When the IrH(PF3)2 adsorbate on Ir(111) is calculated with rev-vdW-DF2 (remark: some starts fell apart, so it may be short-lived), the shortest adsorbate-surface Ir-Ir bond length is 2.60 Å, the minimum adsorbate–surface H–Ir distance is 1.89 Å, the r(Ir–P) within the adsorbate is 2.19 Å, the max. F-P bond length (adsorbate) is 1.58 Å and the r(Ir–H) within the adsorbate is 1.70 Å.